Computed values

* baddeleyite (zirconium(IV) oxide), magnesium-chlorine pair (Mg_Zr–Cl_O), charge -1, on the O site with 3 Zr at 2.05 to 2.16 Å, atom: Zr with 6 O at 2.05 to 2.26 Å and 1 Cl at 2.54 Å, 2.5 Å from the defect: DFT-r2SCAN net Bader charge on Zr in the ground state 2.62 e, shift in the QTAIM atomic charge of Zr from its value in the defect-free crystal -0.04 e